r2SCAN gives the tetragonal polymorph of ZrO₂ (P42/nmc) (in-plane lattice fixed to the polar phase's (101) plane at 0% biaxial strain, most stable orientation of this phase) (remark: the same calculation in r2SCAN+rVV10 missed its lab check) an energy relative to the polar Pca21 film of 31.5 meV per formula unit.

LDA predicts that Sc-doped m-HfO₂ (P21/c), 6.25 cat% Sc, with 1.56% compensating O vacancies (in-plane cell vectors of the polar phase's (111) plane scaled by +3% biaxial strain, own orientation of lowest energy, one special quasi-random Hf₃₀Sc₂O₆₃ cell) (remark: not checked against measurements) has an energy relative to the polar Pca21 film of -52.1 meV per formula unit.

HSE06 on r2SCAN+rVV10 geometries gives antipolar orthorhombic (Pbca) Hf₀.₅Zr₀.₅O₂ doped with 6.25 cat.% Lu, charge-compensated by oxygen vacancies on 1.56% of the O sites (in-plane cell vectors of the polar phase's (001) plane scaled by +2% biaxial strain, own orientation of lowest energy, one special quasi-random Hf₁₅Zr₁₅Lu₂O₆₃ cell) (remark: not checked against measurements) an energy relative to the polar Pca21 film of -12.7 meV per formula unit.

HSE06 on r2SCAN+rVV10 geometries gives t-phase HfO₂ (P42/nmc) with 6.25% Er (cation-site basis) and 1.56% compensating O vacancies (O-site basis) (in-plane cell vectors of the polar phase's (001) plane scaled by 0% biaxial strain, own orientation of lowest energy, one special quasi-random Hf₃₀Er₂O₆₃ cell) (remark: the same calculation in r2SCAN+rVV10 missed its lab check; the tetragonal cell is distorted, and is tetragonal only on average) an energy relative to the polar Pca21 film of 43.5 meV per formula unit.